{"formula": "hexagonal lanthanum oxide", "sg": "P3̄m1", "case": "Y_La, charge +1, spin 1/2, about C1 symmetry, nucleus: La with 7 O at 2.33 to 2.80 Å, 2.8 Å from the atom with the most spin", "xc": "DD-PBE0 on HSE06 geometries", "remark": "the isotropic part lacks core polarization", "A_iso(¹³⁹La) [MHz]": -14.0, "b(¹³⁹La) (A∥ = a_iso + 2b) [MHz]": -0.79}
{"formula": "HfO2", "sg": "Pca21", "case": "La on Hf's site next to interstitial H, charge +1, spin 1/2, about C1 symmetry, nucleus: La with 8 O at 2.25 to 2.91 Å and 1 H at 2.87 Å, part of the defect, 2.3 Å from the atom with the most spin", "xc": "HSE06", "remark": "a lower, rearranged state exists; the electron may be partly the host's own; the isotropic part lacks core polarization", "A_iso(¹³⁹La) [MHz]": 112, "b(¹³⁹La) (A∥ = a_iso + 2b) [MHz]": 51.9}